Calculated properties

Compound; Symmetry; Theory; Remark; net spin moment [μ_B/atom]
InGaF₄; #127; r2SCAN+rVV10; -; 0.00
TaPtSi; Pnma; r2SCAN; -; 0.00
ScMg₃; #221; LDA; -; 0.00
ferric bromide; #148; PBE; -; 0.00
EuPt₂Al₂; #69; r2SCAN; -; 1.42
Ba4Fe2O7; C2/m; r2SCAN+U; -; 0.00
CaTm₂O₄; #62; HSE06; 4f moments left out; 0.00
Y2Mg4Ga2Si; Amm2; r2SCAN; -; 0.00